Computed values

Within DFT-r2SCAN, rhombohedral As4Ga2In5Sb3 (space group R3m, #160) is found to have a density ρ of 5.520 g/cm³, a mean NN distance of 2.634 Å, a cell length a of 4.371 Å, a cell parameter along the c axis of 75.19 Å and a mean Sb-site bond distance (CN = 4) of 2.739 Å.

Within DFT-r2SCAN, trigonal ordered LaInSi0.5Ge1.5 (space group P3m1, #156) is found to have a density ρ of 6.325 g/cm³, a mean NN distance of 2.777 Å, a cell length a of 4.394 Å, a cell parameter along the c axis of 11.83 Å, a mean separation ⟨d⟩ between silicon and its 3 closest neighbors of 2.547 Å and a mean separation ⟨d⟩ between germanium and its 3 closest neighbors of 2.641 Å.

tetragonal zirconium silver silicide Zr2AgSi (space group P4/mmm, #123) was studied in DFT-r2SCAN, where its density ρ equals 7.142 g/cm³, its mean NN distance equals 2.875 Å, its cell length a equals 3.007 Å, its cell parameter along the c axis equals 8.188 Å and its mean Si-site bond distance (CN = 12) equals 2.889 Å.

Within DFT-PBEsol, orthorhombic potassium niobium selenide KNbSe3 (space group Amm2, #38) is found to have a density ρ of 4.650 g/cm³, a mean NN distance of 2.609 Å, a cell length a of 4.832 Å, a unit-cell edge length b of 7.220 Å, a cell parameter along the c axis of 7.552 Å and an average distance from the Se site to the atoms in its nearest-neighbour shell of 2.463 Å.

Within DFT-r2SCAN, Ta2Mo3VC3 (space group P3m1) is found to have a density ρ of 10.74 g/cm³, a mean NN distance of 2.115 Å, a cell length a of 3.053 Å, a cell parameter along the c axis of 14.11 Å and a mean Mo-site bond distance (CN = 3) of 2.118 Å.

orthorhombic gold silver oxide AuAgO2 (space group Pmna, #53) was studied in DFT-PBEsol, where its density ρ equals 9.621 g/cm³, its mean NN distance equals 2.076 Å, its cell length a equals 5.354 Å, its unit-cell edge length b equals 5.232 Å, its cell parameter along the c axis equals 4.151 Å and its mean Au-site bond distance (CN = 4) equals 2.004 Å.

Y3GeS2 (space group P-3m1) was studied in DFT-r2SCAN, where its density ρ equals 4.891 g/cm³, its mean NN distance equals 2.808 Å, its cell length a equals 4.029 Å, its cell parameter along the c axis equals 9.746 Å and its mean Y-site bond distance (CN = 6) equals 2.838 Å.

cubic tantalum ruthenium antimonide TaRuSb (space group F-43m, #216) (ε_[001] = +2.4%, uniaxial) was studied in DFT-r2SCAN, where its density ρ equals 11.39 g/cm³, its mean NN distance equals 2.674 Å, its d_min(Ta–first shell) equals 2.674 Å, its longest Ta bond length in the first coordination shell equals 2.674 Å and its mean lateral strain ε_lat equals -0.762 %.

In4GaP2Sb3 (space group R3m) was studied in DFT-r2SCAN, where its density ρ equals 5.287 g/cm³, its mean NN distance equals 2.639 Å, its cell length a equals 4.391 Å, its cell parameter along the c axis equals 53.97 Å and its mean P-site bond distance (CN = 4) equals 2.624 Å.

Cu2TlGaSe4 (space group I-42m) was studied in DFT-r2SCAN, where its density ρ equals 6.286 g/cm³, its mean NN distance equals 2.454 Å, its cell length a equals 5.792 Å, its cell parameter along the c axis equals 11.29 Å and its mean Tl-site bond distance (CN = 4) equals 2.712 Å.

Within DFT-r2SCAN, rhombohedral AsCHf2 (space group R3m, #160) is found to have a density ρ of 11.62 g/cm³, a mean NN distance of 2.423 Å, a cell length a of 3.428 Å, a cell parameter along the c axis of 18.70 Å and a mean Hf-site bond distance (CN = 3) of 2.337 Å.

La6Zn4AlGa (space group I4/mmm) was studied in DFT-r2SCAN, where its density ρ equals 6.166 g/cm³, its mean NN distance equals 3.254 Å, its cell length a equals 5.282 Å, its cell parameter along the c axis equals 23.00 Å, its mean separation ⟨d⟩ between gallium and its 8 closest neighbors equals 3.278 Å and its mean separation ⟨d⟩ between aluminum and its 8 closest neighbors equals 3.278 Å.